1. InGaZnO₄ (amorphous), O atom (bonded to 1 In, 1 Ga and 2 Zn; 2.97 Å from the defect) at interstitial H (charge +1; as a hydroxyl; nearest metals Ga at 2.3 Å, Ga at 2.4 Å, Zn at 2.6 Å, Zn at 2.6 Å and Ga at 2.9 Å): r2SCAN meta-GGA (remark: such values missed their lab check; a learned potential made the glass) electric quadrupole coupling constant C_Q of the O-17 nucleus -2.46 MHz, asymmetry parameter η of the electric field gradient tensor 0.70
2. amorphous oxide of In and Ga in the atomic ratio 1:2, O atom (bonded to 2 In and 2 Ga at 1.92 to 2.32 Å), defect-free, quenched sample 2: r2SCAN meta-GGA (remark: such values missed their lab check; a learned potential made the glass) electric quadrupole coupling constant C_Q of the O-17 nucleus 3.35 MHz, asymmetry parameter η of the electric field gradient tensor 0.24
3. amorphous oxide of In and Ga in the atomic ratio 3:1, O atom (bonded to 3 In and 1 Ga; to 3 In without the defect; 2.96 Å from the defect) at an O vacancy holding one H (charge +1; as H on metal; the missing O was bonded to 3 In and 1 Ga; nearest metals In at 2.0 Å, In at 2.2 Å, In at 2.3 Å, Ga at 2.9 Å and In at 3.7 Å): HSE06 on r2SCAN geometries (remark: such values missed their lab check; a learned potential made the glass) electric quadrupole coupling constant C_Q of the O-17 nucleus -1.15 MHz
4. amorphous In-Ga-Zn oxide (In:Ga:Zn = 2:1:1), O atom (bonded to 1 In and 2 Ga; 3.21 Å from the defect) at interstitial H (charge +1; as a hydroxyl; nearest metals Ga at 2.5 Å, Zn at 2.6 Å, In at 2.7 Å, Zn at 2.8 Å and In at 3.0 Å): r2SCAN meta-GGA (remark: such values missed their lab check; a learned potential made the glass; includes a lasting rearrangement of the glass) electric quadrupole coupling constant C_Q of the O-17 nucleus 5.95 MHz, asymmetry parameter η of the electric field gradient tensor 0.60
5. amorphous In-Ga-Zn oxide (In:Ga:Zn = 2:1:3), O atom (bonded to 1 In, 1 Ga and 1 Zn; 3.57 Å from the defect) at an O vacancy (charge +2; the missing O was bonded to 2 In and 2 Zn; nearest metals Zn at 2.5 Å, Zn at 2.5 Å, In at 2.5 Å, In at 3.0 Å and Zn at 3.1 Å): LAK on r2SCAN geometries (remark: such values missed their lab check; a learned potential made the glass) electric quadrupole coupling constant C_Q of the O-17 nucleus 4.49 MHz
6. a-InGaZnO (In:Ga:Zn = 5:1:6), O atom (bonded to 1 Ga and 2 Zn; 3.28 Å from the defect) at an O vacancy (charge 0; the missing O was bonded to 3 In and 1 Zn; nearest metals In at 1.5 Å, Zn at 1.8 Å, In at 2.3 Å, In at 2.9 Å and Zn at 3.3 Å): HSE06 on r2SCAN geometries (remark: such values missed their lab check; a learned potential made the glass; the sign means little, as η is near 1) electric quadrupole coupling constant C_Q of the O-17 nucleus -4.39 MHz
7. a-InGaZnO (In:Ga:Zn = 2:2:1), O atom (bonded to 1 In and 2 Ga; 2.86 Å from the defect) at interstitial H (charge -1; as H on metal; nearest metals Zn at 1.6 Å, In at 2.3 Å, In at 2.6 Å, Ga at 3.4 Å and In at 3.6 Å): LAK on r2SCAN geometries (remark: such values missed their lab check; a learned potential made the glass; usually not the lowest form at this charge) electric quadrupole coupling constant C_Q of the O-17 nucleus 5.23 MHz
8. amorphous In-Ga-Zn oxide (In:Ga:Zn = 3:1:1), O atom (bonded to 4 In at 2.12 to 2.35 Å), defect-free, quenched sample 2: HSE06 on r2SCAN geometries (remark: such values missed their lab check; a learned potential made the glass) electric quadrupole coupling constant C_Q of the O-17 nucleus 1.44 MHz